Calculations on CsAuF2 (P4/mmm) with HSE06 hybrid DFT yield a calculated smallest direct gap of 5.06 eV.

Calculations on Ba1 H1 Sb1 Zn1 (P3m1) with HSE06 hybrid DFT yield a calculated smallest direct gap of 1.99 eV.

Calculations on S2 Sn1 Sr1 (Fd-3m) with HSE06 hybrid DFT yield a calculated smallest direct gap of 2.33 eV.

With r2SCAN+rVV10, we obtain for Br1 Cl4 Cs1 (P2_1/c) a calculated smallest direct gap of 2.36 eV.